Simulation summary

HSE06-D3(BJ)//r²SCAN+rVV10 with a ωB97M-V cluster correction gives the reaction GeH3SiH3(g) + H* → SiH3* + GeH4(g) (exchange with a surface group; the molecule's Si atom gives one of its own H atoms to the leaving group, and takes the surface's) at a surface Si atom on H/Si(110) (1.25 nm² supercell) (remark: not checked against measurements) an Ea (from the adsorbed state) of 2.01 eV, an ETS relative to the separated reactants of 1.69 eV, a reverse barrier height measured from the adsorbed product state of 2.00 eV and an overall energy barrier including desorption (largest rise from any state to a subsequent one) of 2.01 eV.
ωB97M-V//r²SCAN+rVV10 predicts that the etch step (*O)Si(CH3)3 + HCl(g) → (*O)SiCl(CH3)2 + CH4(g) (HCl replacing CH3) on α-cristobalite SiO2(101) surface with 2.4 trimethylsiloxy groups/nm² and 2.4 OH/nm² (1.63 nm² surface cell) (remark: r2SCAN+rVV10 missed its lab check on barriers) has an intrinsic activation energy (relative to the adsorbed reactant) of 1.87 eV, a TS energy relative to separated reactants of 1.42 eV, an activation energy of the reverse reaction, measured from the adsorbed products of 2.85 eV and an overall barrier including desorption (largest rise from any state to a later one) of 1.87 eV.
HSE06-D3(BJ)//r²SCAN+rVV10 with a ωB97M-V cluster correction gives the reaction H(g) + Cl* → HCl(g) (abstraction by a radical) at a surface Si atom on Cl-covered Si0.5Ge0.5(001)-2×1, strained to the lattice of Si (−2.0%) (2.36 nm² cell) (remark: r2SCAN+rVV10 missed its lab check on barriers; one random arrangement of the alloy) an activation barrier from the adsorbed state of 0.50 eV, a transition state energy with respect to the isolated reactants of 0.53 eV, a reverse reaction barrier relative to the adsorbed product state of 1.09 eV and an overall energy barrier including desorption (largest rise from any state to a later one) of 0.53 eV.